DFT results

HISS run on O vacancy in the vicinity of the a-SiO2/a-La2O3 interface, site in the amorphous La2O3 film, 2.2 Å off interface 2, CN = 4 (La) (remark: one site in one model; a nearby site is lower; a lower state of another sort isn't counted; not converged with the cell's size; a lower structure may be missing; the same calculation in HSE06 missed its lab check) finished: transition level above valence band of amorphous La2O3 (+2/+1) = 4.28 eV
HSE06 run on C [Fd-3m], B on C's site next to interstitial C, charge 0, spin 1/2, about Cs symmetry, nucleus: C with 4 C at 1.44 to 1.58 Å, 2.2 Å from the atom with the most spin, mean of 2 alike finished: principal ¹³C hyperfine value (smallest in size) = 63.7 MHz, principal ¹³C hyperfine value (middle in size) = 65.0 MHz, principal ¹³C hyperfine value (largest in size) = 83.2 MHz, core-polarization part of the isotropic ¹³C hyperfine coupling = -4.94 MHz